Computed values

## Nb on W's site beside a vacancy of Se in free-standing monolayer 2H-WSe2
HSE06 results
remark: a lower bound, as the guest's own compounds aren't counted; not checked against measurements
defect formation energy in the neutral charge state, W-rich limit, bulk bcc Nb as the Nb reservoir: 0.95 eV
defect formation energy in the neutral charge state, Se-rich limit, bulk bcc Nb as the Nb reservoir: -0.02 eV